diamond(111), with one H on each top C atom, after adsorbing 2.3 H per nm², simulation cell with a 0.88 nm² cross-section parallel to the surface by r2SCAN+rVV10 (remark: a rebuilt layer, which a real surface needn't reach; this method missed its lab check on level shifts) -> vacuum-referenced VBM of the slab's upper half -3.76 eV, E_CBM − E_vac for the slab's top half -0.72 eV